Calculated properties

DFT (r2SCAN) gives triclinic CsSbO(OH)4 (space group P-1) a nearest-neighbour O–H distance of 0.97 Å, a nearest-neighbour Sb–O distance of 1.97 Å and a nearest-neighbour Cs–O distance of 3.05 Å.
r2SCAN+U+rVV10 gives Fr3V2Br9 (space group P63/mmc) a nearest-neighbour V–Br distance of 2.47 Å and a nearest-neighbour Fr–Br distance of 3.79 Å.